Al2Ru3Ti (Cmmm)
functional: PET-OMat-S (machine-learned potential)
volume per atom: 13.9 Å³ per atom